compound; symmetry; system; method; result; measured
Mn2Fe5; P-1; -; DFT (r2SCAN); "maximum magnetic moment on an individual atom 3.58 Bohr magnetons; saturation magnetization 1.73 T; abs((N_↑ − N_↓)/(N_↑ + N_↓)) at EF 28 %; energy by which FM order is favored over the best competing order -11 meV per magnetic atom"; -
breyite (CaSiO3); P-1; gap: HSE06, wavelength: 589, thickness: 500; r2SCAN with independent particles and HSE06's gap, at long wavelengths; "index of refraction n(λ → ∞) at the independent-particle level 1.65; long-wavelength birefringence in the independent-particle approximation 0.007"; refractive index 1.632 (wollastonite, at 589 nm, single listed value), size of the birefringence 0.0135 (wollastonite, single crystal, average value for the natural mineral)